r2SCAN+rVV10 gives 12.5 cat.% Y + 6.25 cat.% Ti co-doped tetragonal ZrO2 (P42/nmc) with compensating O vacancies on 3.12% of O sites (stress-free, one quasi-random Zr26Y4Ti2O62 cell) (remark: the tetragonal cell is distorted, and is tetragonal only on average) an effective coordination number of Y of 7.8, a mean bond length of Y of 2.328 Å, an effective coordination number of Zr of 6.8, a mean bond length of Zr of 2.157 Å, an effective coordination number of Ti of 4.7 and a mean bond length of Ti of 1.919 Å.
r2SCAN+rVV10 predicts that Y,Ge-codoped polar orthorhombic (Pca2_1) ZrO2 with Y on 12.5% and Ge on 6.25% of the cation sites and compensating vacancies on 3.12% of the O sites (stress-free, one quasi-random Zr26Y4Ge2O62 cell) (remark: the polar phase is strongly distorted) has an effective coordination number of Y of 6.9, a mean bond length of Y of 2.286 Å, an effective coordination number of Zr of 6.4, a mean bond length of Zr of 2.136 Å, an effective coordination number of Ge of 4.4 and a mean bond length of Ge of 1.826 Å.
r2SCAN+rVV10 predicts that the polar Pca2₁ phase of ZrO2 with 6.25 cat.% Y and 6.25 cat.% Nb ((001) film at 0% biaxial strain, one quasi-random Zr28Y2Nb2O64 cell) has an effective coordination number of Y of 6.8, a mean bond length of Y of 2.263 Å, an effective coordination number of Zr of 6.7, a mean bond length of Zr of 2.146 Å, an effective coordination number of Nb of 6.4 and a mean bond length of Nb of 2.042 Å.
r2SCAN+rVV10 predicts that HfO2:Y (tetragonal P42/nmc, 12.5 cat.% Y, compensating V_O at 3.12% of O sites, dopants sequentially filling adjacent cation planes ⊥ polar-phase c axis) (stress-free, Hf28Y4O62 cell) (remark: the tetragonal cell is distorted, and is tetragonal only on average) has an effective coordination number of Y of 7.2, a mean bond length of Y of 2.312 Å, an effective coordination number of Hf of 6.6, a mean bond length of Hf of 2.133 Å, an effective coordination number of O of 3.4 and a mean bond length of O of 2.150 Å.
r2SCAN+rVV10 predicts that monoclinic P21/c HfO2 co-doped with Y (6.25%) and Ta (6.25%) on the cation sublattice (stress-free, one quasi-random Hf28Y2Ta2O64 cell) has an effective coordination number of Y of 6.7, a mean bond length of Y of 2.245 Å, an effective coordination number of Hf of 6.7, a mean bond length of Hf of 2.127 Å, an effective coordination number of Ta of 6.6 and a mean bond length of Ta of 2.044 Å.
r2SCAN+rVV10 gives polar orthorhombic (Pca21) HfO2 with Y on 6.25% of the cation sites and compensating vacancies on 1.56% of the O sites ((001) film at -3% biaxial strain, one quasi-random Hf30Y2O63 cell) an effective coordination number of Y of 6.3, a mean bond length of Y of 2.229 Å, an effective coordination number of Hf of 6.7, a mean bond length of Hf of 2.105 Å, an effective coordination number of O of 3.4 and a mean bond length of O of 2.108 Å.
r2SCAN+rVV10 gives the polar Pca2₁ phase of Hf0.5Zr0.5O2 with 6.25 cat.% Y and 6.25 cat.% Ta (stress-free, one quasi-random Hf14Zr14Y2Ta2O64 cell) an effective coordination number of Y of 6.8, a mean bond length of Y of 2.258 Å, an effective coordination number of Hf of 6.7, a mean bond length of Hf of 2.133 Å, an effective coordination number of Zr of 6.7 and a mean bond length of Zr of 2.146 Å.
r2SCAN+rVV10 predicts that polar orthorhombic Hf0.5Zr0.5O2 (space group 29) with cation-site Y at 6.25% and compensating O vacancies on 1.56% of the O sublattice ((001) film at +3% biaxial strain, one quasi-random Hf15Zr15Y2O63 cell) has an effective coordination number of Y of 6.3, a mean bond length of Y of 2.284 Å, an effective coordination number of Hf of 6.4, a mean bond length of Hf of 2.143 Å, an effective coordination number of Zr of 6.3 and a mean bond length of Zr of 2.151 Å.
r2SCAN+rVV10 predicts that tetragonal (P42/nmc) ZrO2 with Y on 3.12% of the cation sites, Sc on 3.12% of the cation sites and compensating vacancies on 1.56% of the O sites (stress-free, one quasi-random Zr30YScO63 cell) has an effective coordination number of Y of 7.7, a mean bond length of Y of 2.317 Å, an effective coordination number of Zr of 6.7, a mean bond length of Zr of 2.157 Å, an effective coordination number of Sc of 6.0 and a mean bond length of Sc of 2.140 Å.
r2SCAN+rVV10 gives monoclinic (P21/c) ZrO2 with Y on 6.25% of the cation sites and compensating vacancies on 1.56% of the O sites (stress-free, one quasi-random Zr30Y2O63 cell) an effective coordination number of Y of 6.8, a mean bond length of Y of 2.270 Å, an effective coordination number of Zr of 6.6, a mean bond length of Zr of 2.139 Å, an effective coordination number of O of 3.4 and a mean bond length of O of 2.145 Å.
r2SCAN+rVV10 predicts that the polar Pca2₁ phase of ZrO2 with 6.25 cat.% Y and 6.25 cat.% Nb (stress-free, one quasi-random Zr28Y2Nb2O64 cell) has an effective coordination number of Y of 6.8, a mean bond length of Y of 2.263 Å, an effective coordination number of Zr of 6.7, a mean bond length of Zr of 2.146 Å, an effective coordination number of Nb of 6.4 and a mean bond length of Nb of 2.043 Å.
r2SCAN+rVV10 gives yttrium- and tantalum-doped TiO2 anatase (1 Y and 1 Ta in place of titanium in 16 formula units) (lowest arrangement found, stress-free, space group P1) (remark: not checked against measurements) an effective coordination number of Y of 5.8, a largest displacement of Y from its ideal site of 0.01 Å, a mean bond length of Ta of 1.975 Å, a shortest bond of Ta of 1.947 Å, an effective coordination number of Ta of 5.9 and a largest displacement of Ta from its ideal site of 0.02 Å.